When an antipolar o-ZrO2 (001) film (Pbca, freestanding, 6 cation layers thick) (indexed on a 10.1 × 5.3 × 5.1 Å cell, bare, doped with 1 La for Zr and 1 interstitial H per 53 Å² cell, dopants in the middle layers) is calculated with r2SCAN+rVV10 (remark: not checked against measurements; includes a rearrangement of a face), the dopant solution energy (H2O and hexagonal La2O3 consumed, monoclinic ZrO2 formed) is 0.316 eV per La and the absolute change in vacuum-level offset upon doping is 0.48 eV. We ran PBEsol on r2SCAN+rVV10 geometries on a free-standing (001) film of 6 cation layers cut from monoclinic (P21/c) Hf0.5Zr0.5O2 (Hf and Zr in alternate planes, 2×1 cell, bare, doped with 2 La for Hf and 1 O vacancy per 53 Å² cell, dopants in the outermost cation layer at the face with the lower vacuum level before doping) (remark: not checked against measurements; includes a lasting rearrangement of the host) and found that its dopant solution energy (source: hexagonal La2O3, sink: monoclinic HfO2) is -0.822 eV per La and its dopant-induced change in the vacuum energy difference across the slab (surface with higher E_vac before doping minus the opposite surface) is 1.59 eV.